DFT results

| Formula | Symmetry | System | Functional | Result |
|---|---|---|---|---|
| Ge$_{2}$STe(010) | Cm, #8 | 10.0 Å film | LDA | ionization potential 4.86 eV |
| cadmium antimonide(010) | Pbca, #61 | 12.2 Å film | LDA | surface energy 0.47 J/m² |